DFT results

compound, case, method, remark, ¹⁷O quadrupolar coupling constant C_Q [MHz]
amorphous InGaZnO4 of low density (4.75 g/cm³), "O atom (bonded to 1 In, 1 Ga and 1 Zn; 3.22 Å from the defect) at an O vacancy holding two H (charge 0; as two H on metals; the missing O was bonded to 2 In and 1 Ga; nearest metals Ga at 1.7 Å, In at 2.0 Å, In at 2.4 Å, Ga at 3.3 Å and Zn at 3.8 Å)", HSE06 on r2SCAN geometries, such values missed their lab check; a learned potential made the glass, 4.83